compound & space group & case & functional & remark & result \\
\hline
tetragonal CuAl₃P₂Se₂ & P-4m2 & calculated at 300 K & DFT (r2SCAN) & - & phonon frequency at 50% of cumulative κ_lat (grain size 100 nm) 107 cm-1; phonon frequency at 90% of cumulative κ_lat (grain size 100 nm) 308 cm-1 \\
monoclinic SnTeSe₄ & P2/m & - & r2SCAN with spin–orbit coupling & The undoped crystal's own electrons and holes change the coefficient by 10 μV/K or more up to 10²⁰ per cm³ at 300 K, up to 10²⁰ at 600 K and up to 10²¹ at 900 K, and the second set's often at heavier doping and lower temperature too. Those values hang on the overlap, and on giving electrons and holes the same relaxation time. r2SCAN can close a real gap. HSE06 gives these bands a gap of 0.22 eV & electrical conductivity per relaxation time σ/τ of the undoped material in its most conductive direction at 300 K 3.9 ×10¹⁸ per Ω m s; electrical conductivity per relaxation time σ/τ of the undoped material in its most conductive direction at 600 K 7.5 ×10¹⁸ per Ω m s; electrical conductivity per relaxation time σ/τ of the undoped material in its most conductive direction at 900 K 12 ×10¹⁸ per Ω m s; undoped σ/τ along the second-best conducting axis at 300 K 2.5 ×10¹⁸ per Ω m s; undoped σ/τ along the second-best conducting axis at 600 K 6.1 ×10¹⁸ per Ω m s; undoped σ/τ along the second-best conducting axis at 900 K 11 ×10¹⁸ per Ω m s \\